Ni₃Fe₆TeO₁₅ [R3c]
functional: r2SCAN+U
G: 84 GPa
Young's modulus (Y): 221 GPa

Ni₂Mo₃O₈ [P6₃mc]
functional: r2SCAN+U+rVV10
G: 61 GPa
Young's modulus (Y): 165 GPa

Mn₅FeIr₃ [Cmcm]
functional: r²SCAN
G: 102 GPa
Young's modulus (Y): 253 GPa

Fe₂MoO₆ [P6₃/mmc]
functional: r2SCAN+U
G: 31 GPa
Young's modulus (Y): 84 GPa

CuCd₃Os₄O₁₃F [Cm]
functional: r2SCAN+U
G: 84 GPa
Young's modulus (Y): 217 GPa

SrMn₂Co₂GaAl₂As [P4mm]
functional: r²SCAN
G: 55 GPa
Young's modulus (Y): 132 GPa

Ag₉Cu₃Au₄Te₆S₂ [R3], NSP calculation
functional: r2SCAN+rVV10
G: 11.5 GPa
Young's modulus (Y): 32 GPa

Cu₄Mn₃FeIn₈O₂₀ [Pmm2]
functional: r²SCAN
G: 47 GPa
Young's modulus (Y): 128 GPa

Co₂NiCu₅ [R-3m]
functional: r²SCAN
G: 68 GPa
Young's modulus (Y): 182 GPa

FeSc2AlO6 [P-6m2]
functional: r2SCAN+U
G: 94 GPa
Young's modulus (Y): 245 GPa

CaMg6V5O12 [Cm]
functional: r2SCAN+U
G: 116 GPa
Young's modulus (Y): 282 GPa

Ba₆MgF₁₄ [R-3]
functional: r²SCAN
G: 23 GPa
Young's modulus (Y): 62 GPa

BaVO₃ [R-3m]
functional: r²SCAN
G: 61 GPa
Young's modulus (Y): 157 GPa

La₃FeTl [P6₃/mmc]
functional: r²SCAN
G: 16 GPa
Young's modulus (Y): 43 GPa

CuFeSc₂O₅ [P-6m2]
functional: r2SCAN+U
G: 55 GPa
Young's modulus (Y): 150 GPa

InSbTe₂ [R-3m]
functional: r2SCAN+rVV10
G: 25 GPa
Young's modulus (Y): 63 GPa